Computed values

Within HSE, Fe on Si's site near the interface of pseudomorphic Si0.75Ge0.25 on Si(001) (2.1 Å deep in Si0.75Ge0.25, measured from interface 1, 4-fold coordinated by Si) (remark: one site in one model; this method missed its lab check) is found to have a Fermi-contact term A_iso for Fe-57, atom of highest spin density, q = +1 of -13.9 MHz.